Calculated properties

MS-B86bl run on BiY3Te2(100) surface (space group C2/m, No. 12), 12.3 Å thick film (remark: doubtful: it includes the strain energy of another functional's geometry) finished: surface energy per unit area = 0.31 J m⁻²
DFT-PBEsol run on YSiO(11-20) surface (space group R-3m, No. 166), 5.6 Å thick film finished: surface energy per unit area = 1.40 J m⁻²
r2SCAN+D3(BJ)-ATM run on YZn2Ga2 (space group I4/mmm), (100) surface, 6.1 Å film (remark: doubtful: the cells may differ in a second way, such as a distortion that only some of them made, so their differences needn't come from the stated change) finished: surface energy per unit area = 1.34 J m⁻²
Stillinger-Weber (force field) run on HgCd4S4Se(010) surface (space group Imm2, No. 44), 8.3 Å thick film finished: surface energy per unit area = 0.83 J m⁻²
DFT-PBEsol run on Ni2ZrSi2(100) surface (space group I4/mmm, No. 139), 7.5 Å thick film finished: surface energy per unit area = 2.53 J m⁻²
SevenNet-l3i5 (machine-learned potential) run on L-Mg2NF(110) surface, 4.4 Å thick film finished: surface energy per unit area = 2.06 J m⁻²
DFT (r2SCAN) run on Ag3O4 (space group P21/c), (010) surface, 13.8 Å film finished: surface energy per unit area = 1.13 J m⁻²
PET-MAD-S 1.6 (machine-learned potential) run on Sc2Ge(001) surface (space group P4/nmm, No. 129), 22.3 Å thick film finished: surface energy per unit area = 1.06 J m⁻²
HISS run on BaMgAu2Zn (space group I-4m2), (100) surface, 4.3 Å film (remark: doubtful: it includes the strain energy of another functional's geometry) finished: surface energy per unit area = 0.71 J m⁻²
DFT-PBEsol run on Fe6Ge2P(10-10) surface (space group P-62m, No. 189), 21.8 Å thick film finished: surface energy per unit area = 2.02 J m⁻²
MACE-MPA-0 (machine-learned potential) run on CdPb2Se2Te(10-10) surface (space group P-3m1, No. 164), 11.1 Å thick film finished: surface energy per unit area = 0.25 J m⁻²
DFT (r2SCAN) run on Sn2Au3Pd2(010) surface (space group C2/m, No. 12), 8.7 Å thick film (remark: doubtful: it includes the strain energy of another functional's geometry) finished: surface energy per unit area = 0.98 J m⁻²